We ran r²SCAN on Mg2Co3Ga (P63/mmc) and found that its volume-normalised absorption cross-section of a small spherical particle in water over 400–700 nm is 19 μm²/μm³ and its volume-normalised absorption cross-section of a small spherical particle in water over 700–1350 nm is 4.4 μm²/μm³.
We ran r²SCAN on Y$_4$Pd$_3$Ga$_{16}$ (#123) and found that its CIE L* is 83, its a* is 1, its b* coordinate in CIELAB colour space is 0.00 and its colour coordinate C* (CIELAB) is 1.
We ran r2SCAN+rVV10 on BaAsF (#12) and found that its nearest-neighbour As–As distance is 2.47 Å and its shortest Ba–F bond length is 2.61 Å.
When the 193Ir Mössbauer spectrum of Y8IrPd2 (C2/m) is calculated with r²SCAN, the Ir Mössbauer shift δ (w.r.t. Ir metal) is 2.18 mm/s.
We ran r²SCAN on LaCo$_3$Ga$_2$ (#191) and found that its formation energy from the elements is -0.3 eV per atom.
When Gd$_2$CoZnAs$_2$O$_2$ (#115) is calculated with r²SCAN, the computed VBM–CBM gap is 0.2 eV.
When TlCuMnCl6 (C2) is calculated with r2SCAN+U+rVV10, the net magnetic moment μ is 0.6 μ_B/atom.
When YAgSi (#189) is calculated with r²SCAN, the imaginary part of the interband dielectric function at 0.5 eV is 22, the imaginary part of the interband dielectric function at 0.75 eV is 14, the imaginary part of the interband dielectric function at 1 eV is 19, the imaginary part of the interband dielectric function at 1.25 eV is 24, the imaginary part of the interband dielectric function at 1.5 eV is 21 and the imaginary part of the interband dielectric function at 2 eV is 17.
When C$_{18}$H$_{14}$BrN$_3$O$_2$S (#2) is calculated with r2SCAN+rVV10, the shortest H–N bond length is 1.05 Å, the shortest C–H bond length is 1.08 Å, the shortest C–O bond length is 1.22 Å, the shortest C–N bond length is 1.32 Å, the nearest-neighbour C–C distance is 1.35 Å and the shortest C–S bond length is 1.73 Å.
We ran r²SCAN on Sc$_6$Ni$_5$Pd (#65) and found that its N(E$_F$) is 0.64 per eV per atom.
We ran r²SCAN on YMg$_5$Pd (#63) and found that its ρλ along the worst axis is 30.1 ×10⁻¹⁶ Ω m².
We ran r2SCAN+rVV10 on C$_9$H$_{16}$Cl$_2$NO$_8$Pr (#2) and found that its bulk modulus B$_0$ is 22 GPa.
When Hf$_2$Ir$_3$Pt$_3$ (#47) is calculated with r²SCAN (remark: metallic, and in good metals electrons carry most of the heat), the bulk-to-shear modulus ratio is 1.81, the P-wave velocity V$_P$ is 4.89 km/s, the shear sound velocity is 2.76 km/s, the average acoustic velocity is 3.07 km/s, the Debye temp. is 366 K and the amorphous limit of the lattice thermal conductivity is 0.93 W/m·K.
We ran r²SCAN on the 193Ir Mössbauer spectrum of La2Ir4CuSi3 (P-4m2) and found that its mean isomer shift δ with respect to metallic iridium is 0.68 mm/s.
When BaPdZnIn (R3m) is calculated with r²SCAN, the Ba 5d contribution to N(E$_F$) in states per eV per Ba atom is 0.35, the Pd 4d contribution to N(E$_F$) in states per eV per Pd atom is 0.14, the Zn 3d contribution to N(E$_F$) in states per eV per Zn atom is 0.008, the In 5s contribution to N(E$_F$) in states per eV per In atom is 0.036 and the In 5p contribution to N(E$_F$) in states per eV per In atom is 0.68.
When Ca$_3$Sc$_2$HfAs$_6$ (#12) is calculated with r²SCAN, the bare intraband plasma frequency ħω_p is 3.22 eV, the lowest of the three principal unscreened plasma energies is 2.50 eV, the lowest plasmon excitation energy is 16.33 eV, the opaque-surface solar absorptance α$_{sol}$ is 60 %, the luminous transmittance of a 10 nm thick film is 43 % and the bandwidth of hyperbolic dispersion is 0.00 eV.